Computed values

Q: What does G0W0 from r2SCAN give for CaGeSr in Pnma (start: r²SCAN)?
A: The least direct gap by G0W0 from r2SCAN is 1.04 eV and the excess of the least direct gap over the band gap by G0W0 from r2SCAN is 0.02 eV.